{"compound": "cubic F6 Ge1 K1 Na1", "space_group": "F-43m, No. 216", "system": "(001)-plane biaxial strain: -1%", "method": "PBE", "remark": "doubtful", "minimum optical phonon frequency ω_min at the Γ point (imaginary modes negative) [1/cm]": -27.55}
{"compound": "L12 Fe3Ge", "method": "PET-OMat-S (machine-learned potential)", "minimum optical phonon frequency ω_min at the Γ point (imaginary modes negative) [1/cm]": 173.9}
{"compound": "β-quartz silica", "method": "Vashishta (force field)", "minimum optical phonon frequency ω_min at the Γ point (imaginary modes negative) [1/cm]": -101.0}
{"compound": "orthorhombic Au1 Co1 Sn8", "space_group": "C222, No. 21", "method": "vdW-DF-cx", "minimum optical phonon frequency ω_min at the Γ point (imaginary modes negative) [1/cm]": 47.98}
{"compound": "orthorhombic Al3 As2 Ga1 N2", "space_group": "Fmm2, No. 42", "method": "PBE", "minimum optical phonon frequency ω_min at the Γ point (imaginary modes negative) [1/cm]": 107.9}
{"compound": "tetradymite-type Sb2SeTe2", "space_group": "R-3m", "method": "rev-vdW-DF2", "minimum optical phonon frequency ω_min at the Γ point (imaginary modes negative) [1/cm]": 45.60}
{"compound": "orthorhombic potassium trisulfide", "space_group": "Pnma, No. 62", "method": "LDA", "minimum optical phonon frequency ω_min at the Γ point (imaginary modes negative) [1/cm]": 44.84}
{"compound": "C2 Sb1 V1", "system": "two-dimensional (2D) nanosheet, isotropic in-plane strain of +2.4%", "method": "optB88-vdW", "minimum optical phonon frequency ω_min at the Γ point (imaginary modes negative) [1/cm]": 106.7}
{"compound": "rock salt zirconium nitride", "space_group": "Fm-3m, No. 225", "system": "[110] axis strained by -2.4%, remaining dimensions unchanged", "method": "SevenNet-l3i5 (machine-learned potential)", "minimum optical phonon frequency ω_min at the Γ point (imaginary modes negative) [1/cm]": 468.9}
{"compound": "tetragonal Ba1 In2", "space_group": "P4/nmm, No. 129", "system": "uniaxial strain ε = -4.5% along [110]", "method": "RPBE", "minimum optical phonon frequency ω_min at the Γ point (imaginary modes negative) [1/cm]": 44.80}
{"compound": "trigonal C2 K2 Pd1", "space_group": "P-3m1, No. 164", "system": "in the Rb2PdC2 lattice", "method": "PBEsol", "minimum optical phonon frequency ω_min at the Γ point (imaginary modes negative) [1/cm]": 43.45}
{"compound": "tetragonal Ag1 Ta1", "space_group": "P4/nmm, No. 129", "method": "PBEsol", "minimum optical phonon frequency ω_min at the Γ point (imaginary modes negative) [1/cm]": 114.8}
{"compound": "rhombohedral ordered Cd0.5Hg0.5Se", "space_group": "R3m, No. 160", "method": "PBE", "minimum optical phonon frequency ω_min at the Γ point (imaginary modes negative) [1/cm]": 27.71}
{"compound": "tetragonal zirconium silicon telluride", "space_group": "P4/nmm, No. 129", "system": "+1% (100) biaxial strain, out-of-plane dimension fixed", "method": "LDA", "minimum optical phonon frequency ω_min at the Γ point (imaginary modes negative) [1/cm]": 84.17}
{"compound": "trigonal Be1 Cd1 S1 Se1", "space_group": "P3m1, No. 156", "method": "PBE", "minimum optical phonon frequency ω_min at the Γ point (imaginary modes negative) [1/cm]": 76.23}
{"compound": "tantalum disulfide", "system": "two-dimensional (2D) nanosheet, isotropic in-plane strain of +1.2%", "method": "PBEsol", "minimum optical phonon frequency ω_min at the Γ point (imaginary modes negative) [1/cm]": 221.1}
{"compound": "rhombohedral ordered CdSe0.5Te0.5", "space_group": "R3m, No. 160", "system": "in the Hg2SeTe lattice", "method": "PBE", "minimum optical phonon frequency ω_min at the Γ point (imaginary modes negative) [1/cm]": 33.80}
{"compound": "orthorhombic C1 Hf3 N3 V1", "space_group": "Amm2, No. 38", "method": "MACE-MPA-0 (machine-learned potential)", "minimum optical phonon frequency ω_min at the Γ point (imaginary modes negative) [1/cm]": 91.38}
{"compound": "MoTe4Br", "system": "sheet, +2% uniaxial strain in its plane, at right angles to a shortest lattice vector, other dimensions held", "method": "PBEsol", "minimum optical phonon frequency ω_min at the Γ point (imaginary modes negative) [1/cm]": 20.91}
{"compound": "monoclinic Ge1 Na2 Pb1 S4", "space_group": "C2/m, No. 12", "method": "PET-OMat-S (machine-learned potential)", "minimum optical phonon frequency ω_min at the Γ point (imaginary modes negative) [1/cm]": -78.28}
{"compound": "zinc chloride", "system": "two-dimensional (2D) nanosheet, isotropic in-plane strain of +2%", "method": "PBE", "minimum optical phonon frequency ω_min at the Γ point (imaginary modes negative) [1/cm]": 108.0}
{"compound": "orthorhombic Br2 I1 Na1 O2", "space_group": "Cmcm, No. 63", "method": "SevenNet-0 (machine-learned potential)", "remark": "doubtful: it relaxed to a cell whose proportions differ from the given one's by over 8%", "minimum optical phonon frequency ω_min at the Γ point (imaginary modes negative) [1/cm]": 33.18}
{"compound": "tetragonal C1 Ge1 Si2", "space_group": "P-4m2, No. 115", "method": "GFN1-xTB (tight binding)", "minimum optical phonon frequency ω_min at the Γ point (imaginary modes negative) [1/cm]": 155.3}
{"compound": "MgZnO2", "space_group": "P4/mmm", "system": "+3% biaxial strain in the (001) plane, other dimensions held", "method": "rigid-ion Morse (force field)", "minimum optical phonon frequency ω_min at the Γ point (imaginary modes negative) [1/cm]": 158.4}
{"compound": "orthorhombic In4 O10 Si1 Sn1", "space_group": "Amm2, No. 38", "method": "SevenNet-0+D3(BJ) (machine-learned potential)", "minimum optical phonon frequency ω_min at the Γ point (imaginary modes negative) [1/cm]": -281.9}
{"compound": "1T-tantalum diselenide", "space_group": "P-3m1, No. 164", "system": "(0001)-plane biaxial strain: -1%", "method": "optB88-vdW", "minimum optical phonon frequency ω_min at the Γ point (imaginary modes negative) [1/cm]": 136.5}
{"compound": "rhombohedral B1 In1 P2", "space_group": "R3m, No. 160", "method": "PBEsol", "minimum optical phonon frequency ω_min at the Γ point (imaginary modes negative) [1/cm]": 81.26}
{"compound": "tetragonal Be1 Cu1 O2", "space_group": "I-42d, No. 122", "method": "MACE-MPA-0 (machine-learned potential)", "minimum optical phonon frequency ω_min at the Γ point (imaginary modes negative) [1/cm]": 66.09}
{"compound": "orthorhombic phosphorus", "space_group": "Cmce, No. 64", "method": "PBE+D3(BJ)", "minimum optical phonon frequency ω_min at the Γ point (imaginary modes negative) [1/cm]": 88.98}
{"compound": "CuPt-ordered InGaP2", "space_group": "R3m", "system": "+3% biaxial strain in the (0001) plane, other dimensions held", "method": "MACE-MPA-0 (machine-learned potential)", "minimum optical phonon frequency ω_min at the Γ point (imaginary modes negative) [1/cm]": 70.12}
{"compound": "hexagonal ordered Ta0.5Nb0.5P", "space_group": "P-6m2, No. 187", "system": "at 8 GPa", "method": "r²SCAN", "minimum optical phonon frequency ω_min at the Γ point (imaginary modes negative) [1/cm]": 195.8}
{"compound": "trigonal Al3 As2 P1", "space_group": "P3m1, No. 156", "method": "LDA", "minimum optical phonon frequency ω_min at the Γ point (imaginary modes negative) [1/cm]": 66.24}